DFT results

Within r2SCAN, Ca2Zn7In in P-4m2 is found to have a mean Bader effective charge QB of Ca of 1.40 e, a mean Bader effective charge QB of Zn of -0.37 e and a mean Bader effective charge QB of In of -0.19 e.